DFT results

[r2SCAN+rVV10] ZnBeTe₂ (No. 122): average volume per atom = 25.2 Å^3/atom
[r2SCAN meta-GGA] Mg₂RhH₄ (No. 71): ρ_calc = 3.46 g/cc, signed distance to the hull of all other phases (positive above) = 31 meV/atom, cohesive energy per atom = 2.96 eV atom⁻¹, density of states at the Fermi energy = 0.07 per eV per atom
[r2SCAN+rVV10] K3GeTe3 (C2/c): modulus of rigidity (G) = 10 GPa, Young's modulus E = 24 GPa
[G0W0 with the Bethe-Salpeter equation (from r2SCAN)] tetragonal BaWO₄: computed optical band gap (G0W0-BSE) = 5.23 eV, lowest direct excitonic transition energy from G₀W₀ and the Bethe–Salpeter equation = 5.29 eV, computed excitonic binding energy entering the optical bandgap = 2.11 eV